crystal & system & functional & result \\
\hline
reactant complex of the gas-phase ligand exchange MoH2Cp2 + Zn(C2H5)2 → MoH(C2H5)Cp2 + ZnH(C2H5) & multiplicity = 1 & ωB97X-D3(BJ) & entropy at 298 K and 1 bar relative to the separated reactants -189.8 J/(mol K); Mo-Zn distance (additional bond between the two reactants) 3.00 Å; Mo-Zn Mayer bond order (additional bond between the two reactants) 0.24; H-Zn distance (additional bond between the two reactants) 2.06 Å; H-Zn Mayer bond order (additional bond between the two reactants) 0.14; total Hirshfeld charge on the first reactant's atoms 0.25 e \\
prereaction complex for gas-phase formation of Hf(CH3O)I3 and HI from HfI4 and CH3OH by protonolysis & multiplicity = 1 & ωB97X-D3(BJ) & entropy at 298 K and 1 bar relative to the separated reactants -137.5 J/(mol K); total Hirshfeld charge on the first reactant's atoms -0.21 e \\
ligand-transfer intermediate in the gas-phase reaction TiBr4 + Al(CH3)2Cl → TiBr3Cl + Al(CH3)2Br & spin multiplicity 1, containing both the breaking and the forming bonds & ωB97X-D3(BJ) & entropy at 298 K and 1 bar relative to the separated reactants -161.3 J/(mol K); total Hirshfeld charge on the first reactant's atoms 0.02 e \\
reactant-side complex (gas-phase ligand exchange, TaI5 + Al(C2H5)3 → Ta(C2H5)I4 + Al(C2H5)2I) & multiplicity = 1 & ωB97X-D3(BJ) & entropy at 298 K and 1 bar relative to the separated reactants -197.8 J/(mol K); Ta-H distance (shorter additional bond between the two reactants) 2.34 Å; Ta-H Mayer bond order (shorter additional bond between the two reactants) 0.12; Ta-H distance (longer additional bond between the two reactants) 2.35 Å; Ta-H Mayer bond order (longer additional bond between the two reactants) 0.12; total Hirshfeld charge on the first reactant's atoms 0.18 e \\